Simulation summary

With DFT-r2SCAN, we obtain for AgAlSTe (C2) (C2 ordered phase) a crystallographic density Dx of 4.807 g cm⁻³, an average nearest-neighbor distance ⟨dNN⟩ of 2.454 angstrom, a lattice constant a of 8.580 angstrom, a unit-cell edge length b of 11.01 angstrom, a cell parameter along the c axis of 8.616 angstrom and a conventional unit-cell parameter β of 91.05 degrees. With r2SCAN+D3(BJ), we obtain for C9H5N (P-1) (at 1.5 GPa) a lattice constant a of 3.586 angstrom, a unit-cell edge length b of 8.478 angstrom, a cell parameter along the c axis of 10.04 angstrom, a crystallographic density Dx of 1.447 g cm⁻³, an average nearest-neighbor distance ⟨dNN⟩ of 1.146 angstrom and a shortest N–neighbor distance in the first coordination shell of 1.335 angstrom.